compound  case  functional  remark  result
amorphous SiO2 with 4.1 Si-CH3 per nm²  etch step (*O)2Si(CH3)2 + HF(g) + HF(g) → (*O)2SiF(CH3) + CH4(g) + HF(g) (HF replacing CH3, with a second HF as the proton's relay), at the Si that starts bonded to O at 1.64, O at 1.65, C at 1.84 and C at 1.85 Å, whose 1.85 Å bond breaks, 1.45 nm² cell  r²SCAN+rVV10  one patch of a glass that a learned potential made; one site of one small amorphous model; charges from the smooth valence density  transition-state Bader charge q of the reacting silicon atom 3.01 e; transition-state Bader charge q of the reacting carbon atom -0.66 e
a-Si3N4 with an areal density of 4.3 per nm² for NH2 and 4.3 per nm² for NH  reaction [C2H3O2]* + HfCp(NMe2)3 → NMe2* + [C2H3O2]Hf(C5H5)(NMe2)2 (HfCp(NMe2)3 = (cyclopentadienyl)tris(dimethylamido)hafnium) at a full inhibitor layer of acetic acid (bound by AcOH + NH2* → C2H3O2* + NH3; 4.3 per nm²), simulation cell cross-section 1.16 nm²  r²SCAN+rVV10  one patch of a glass that a learned potential made; the slab has a lower form  transition-state Bader charge of the reacting Si atom 3.12 e; transition-state Bader charge of the reacting O atom -1.32 e; transition-state Bader charge of the reacting Hf atom 2.39 e; transition-state Bader charge of the reacting N atom -1.39 e